Simulation summary

Q: What does r2SCAN give for Pd10SeS (P-1) (remark: doubtful: the cell and its end members may not have kept one structure)?
A: The mixing energy relative to Pd5Se and Pd5S in the C2/m structure is 0.855 meV per atom.